formula  space group  case  method  remark  theoretical band gap [eV]
CrKRb2I6  P-3m1  -  HSE06  -  2.09
ZnWSi2  I-4m2  at the lattice parameters of WZnAl2  LDA  -  0.00
BaP2O4H4  Ccce  -0.5% uniaxial deformation along [001]  r2SCAN+D4  -  5.55
Y2ScGaN4  Pmm2  -  LMBJ  -  1.57
CaBa2B2O6  R-3m  -  GW (G0W0@PBE)  -  6.22
Zn4BeMgS6  Cm  under uniaxial strain of +2% in the [100] direction, other dimensions fixed  evGW0@r2SCAN  -  4.33
TiZrHf2O8  C2/m  (001) in-plane biaxial strain of +1%  TPSS  -  2.64
Al2Cr3MoC2  P3m1  (10-10) in-plane biaxial strain of -0.5%  HSEsol  -  0.00
Ta2W3Ni  C2  at 8 GPa  HSE06  -  0.00
GaYN2  C2/m  -  HSE06  -  2.62
Pd6CrY  P4/mmm  -  LDA  not the ground state  0.00
AgAlGeS4  I-4  +2% uniaxial strain along [001], other dimensions held  HSE06  -  3.26
CoFeSr6C8  P-1  at the lattice parameters of Ba6FeCoC8  HSE06  -  0.00
V2O  P-3m1  at the lattice parameters of Ti2O  r2SCAN  -  0.00
TlHF2  R-3m  -  LC-ωPBE  -  9.98
Ga2ZnAg2S5  Cm  (001) in-plane biaxial strain of -1%  PBEsol  -  0.52